DFT results

crystal	symmetry	case	theory	calculated widest DOS gap near the Fermi level EF [eV]	calculated E_gap (HOMO-LUMO) [eV]
Ga2AlP2As	P3m1	Sn substituting for As, 1 in 4	PBE0	0.806	0.000
trigonal Sn4Ge2SeTe5	#156	-	r2SCANh	0.766	0.766